Calculations on Ni substituting for Au (site 2 of 3) in Y2Au4ZnGa3 (C222) (1 in 12) with r2SCAN+rVV10 yield a substitutional energy of 0.2 eV.
With SOGGA, we obtain for Zn substituting for Ga (Zn(Ga)) in GaPTa4 (P4/mcc) (1 of 4 replaced) (remark: doubtful: it includes the strain energy of another functional's geometry) a substitutional energy of 0.6 eV.
Calculations on Pt substituting for Ni (next to 4 Mn and 8 Ni) in MnFe2Pd4Ni5 (P4/mmm) (20% Pt) with DFT-HSE06 yield a density of electronic states g(E) within roughly 0.4 eV on either side of the Fermi level of 0.330 states/eV per atom, a spin polarization near the Fermi level of -23.81 %, a M_tot per cell of 15.98 μ_B and a maximum site-projected spin moment of 4.239 μ_B.
Calculations on Se6Ti2V (C2/m) with PBEsol+DMFT yield a largest paramagnetic-state d-shell local moment at long times of 1.023 μ_B, a largest equal-time local magnetic moment of any d shell of 2.007 μ_B and an effective mass enhancement of 1.734.